DFT results

Within PBEsol on HSE06 geometries, the vacancy–O complex (VGa–OP) in gallium(III) phosphide (charge -1, spin 1/2, about C1 symmetry, nucleus: P with 4 Ga at 2.36 to 2.41 Å, 7.44 Å from the atom with the most spin) is found to have a local spin population from Voronoi analysis of 0.035 electrons.

Interstitial Rh in 4H-SiC (P63mc) (4H polytype, charge +1, spin 1, about C3v symmetry, nucleus: C with 4 Si at 1.88 to 1.90 Å, 5.0 Å from the atom with the most spin, mean of 6 alike) was studied in r2SCAN on HSE06 geometries (remark: the ground state is unsure), where its local spin population from Voronoi analysis equals 0.006 electrons.

Within r2SCAN on HSE06 geometries, Sc on Hf's site in HfZrO4 (Pc) (polar orthorhombic phase, Hf and Zr in alternate (001) planes, charge +1, spin 1, about C1 symmetry, nucleus: Hf with 7 O at 2.02 to 2.25 Å, 2.25 Å from the atom with the most spin) (remark: a lower, rearranged state exists) is found to have a local spin population from Voronoi analysis of -0.013 electrons.

Within HSE06, the Si–Hf complex (SiN–HfSi) in beta-trisilicon tetranitride (P6₃/m) (charge 0, spin 1/2, on the N site with 3 Si at a mean 1.74 Å, about C1 symmetry, nucleus: Si with 3 N at 1.74 to 1.76 Å and 1 Si at 2.35 Å, 2.35 Å from the atom with the most spin) is found to have a local spin population from Voronoi analysis of 0.014 electrons, a net s-electron spin within the atom's projector augmented-wave sphere of -0.002 electrons, a p-orbital spin population in the atom's PAW sphere of -0.003 electrons and a d-orbital spin population in the atom's PAW sphere of 0.004 electrons.

Within r2SCAN on HSE06 geometries, substitutional Ag (AgC) in cubic diamond (carbon) (charge -2, spin 1/2, about Cs symmetry, nucleus: C with 4 C at 1.54 to 1.57 Å, 4.64 Å from the atom with the most spin) is found to have a local spin population from Voronoi analysis of 0.010 electrons.

The S–Bi complex (SGe–BiGe) in germanium (at the measured lattice, charge 0, spin 1/2, about Cs symmetry, nucleus: Ge with 4 Ge at 2.45 Å, 6.22 Å from the atom with the most spin) was studied in HSE06 (remark: this charge is never the stable one; sensitive to the k-mesh), where its local spin population from Voronoi analysis equals 0.007 electrons, its net s-electron spin within the atom's projector augmented-wave sphere equals 0.002 electrons and its p-orbital spin population in the atom's PAW sphere equals 0.003 electrons.

Within r2SCAN on HSE06 geometries, the N–Ca complex (NO–CaHf) in baddeleyite-type hafnium dioxide (charge +2, spin 1/2, on the O site with 3 Hf at a mean 2.08 Å, about C1 symmetry, nucleus: Hf with 6 O at 2.01 to 2.24 Å, 3.14 Å from the atom with the most spin) is found to have a local spin population from Voronoi analysis of 0.010 electrons.

Within r2SCAN on HSE06 geometries, the vacancy–Al complex (VMg–AlMg) in magnesia (charge +1, spin 1, about C2v symmetry, nucleus: Mg with 6 O at 2.05 to 2.14 Å, 2.14 Å from the atom with the most spin, mean of 4 alike) is found to have a local spin population from Voronoi analysis of -0.005 electrons.